First-principles data

| Formula | Symmetry | Functional | Remark | ΔH$_{f}$ [eV per atom] |
|---|---|---|---|---|
| Sr$_{6}$Ca$_{6}$SnSi$_{5}$ | P-6 | PET-MAD-S 1.6 (machine-learned potential) | - | -0.56 |
| BaCaZn2Sn2 | Imm2 | optB88-vdW | doubtful: it includes the strain energy of another functional's geometry | -0.52 |
| ZrSnTe$_{4}$ | Imma | LDA | doubtful: it includes the strain energy of another functional's geometry | -0.41 |
| Y3Sc4N7 | I4mm | SevenNet-l3i5+D3(BJ) (machine-learned potential) | - | -1.94 |
| Sc$_{4}$InAl$_{2}$N$_{7}$ | R-3m | r2SCAN+D3(BJ) | doubtful: it includes the strain energy of another functional's geometry | -1.64 |
| TaMoN | P4/nmm | MS-B86bl | doubtful: it includes the strain energy of another functional's geometry | -0.67 |
| MgScS2 | R-3m | LDA | doubtful: it includes the strain energy of another functional's geometry | -1.78 |
| Au$_{6}$Ag$_{2}$Zn$_{3}$ | C2/m | vdW-DF2 | doubtful: it includes the strain energy of another functional's geometry | 0.03 |
| Ti$_{3}$In | Pm-3m | PET-OMAD-S (machine-learned potential) | - | -0.17 |
| La4PtSeS2 | Imma | PET-MAD-S 1.6 (machine-learned potential) | - | -2.11 |
| CuPt-ordered In$_{2}$PAs | R3m | r²SCAN | - | -0.38 |
| MoPdSe4 | P21/c | r²SCAN | doubtful: a missing or small moment may come from starting with too little spin, or none | -0.32 |
| BaLaZn$_{4}$ | P6/mmm | LDA | doubtful: it includes the strain energy of another functional's geometry | -0.24 |
| CsCNSe | Pnma | PBEsol | - | -0.34 |
| RaMg$_{2}$S$_{3}$ | Immm | PBEsol | - | -1.65 |
| Al$_{5}$P$_{2}$AsSb$_{2}$ | Imm2 | PBEsol+D3 | doubtful: it includes the strain energy of another functional's geometry | -0.32 |